| formula | symmetry | theory | mean atomic volume [Å³/atom] |
|---|---|---|---|
| Co$_2$Cr$_2$VNb$_3$ | Pmm2 | r2SCAN+rVV10 | 13.6 |
| HfAl$_2$MgO$_6$ | P$\bar{3}$m1 | rev-vdW-DF2 | 11.2 |